{"formula": "CuAu2TaTe4", "sg": "P-42m, tetragonal", "case": "H_i", "xc": "r²SCAN+rVV10, against HSE06's band edges", "donor energy level below the bottom of the conduction band [eV]": 1.23, "acceptor charge transition level referenced to the VBM [eV]": 0.37, "depth of the deepest CTL from the closest band edge [eV]": 0.37, "formation energy of H_i⁺ at the VBM [eV]": 1.62}
{"formula": "Cu2P", "sg": "Fm-3m", "case": "(331) surface", "xc": "DFT-r2SCAN", "work function Φ [eV]": 4.73}
{"formula": "Cs7AsTe2", "sg": "P63/mmc, hexagonal", "xc": "r²SCAN+rVV10", "heat of formation [eV/atom]": -0.91}
{"formula": "Tl2AgAlF6", "sg": "Fm-3m", "xc": "DFT-HSE06", "volume [Å3/atom]": 15.9}
{"formula": "Al2TeS2", "sg": "I41md, tetragonal", "xc": "r²SCAN+rVV10", "volumetric mass density [g/cm^3]": 3.24, "ΔE vs. competing phases [meV per atom]": -8, "cohesive energy of the solid [eV/atom]": 4.25}
{"formula": "zirconium(I) chloride", "sg": "R-3m, rhombohedral", "xc": "r²SCAN+rVV10", "net magnetic moment μ [μB/atom]": 0.00}
{"formula": "Bi2TeO6", "sg": "P321, trigonal", "xc": "DFT-r2SCAN", "net magnetic moment μ [μB/atom]": 0.00}
{"formula": "Ca7La16BeSn8O48", "sg": "P1, triclinic", "xc": "DFT-HSE06", "heat of formation [eV/atom]": -2.88}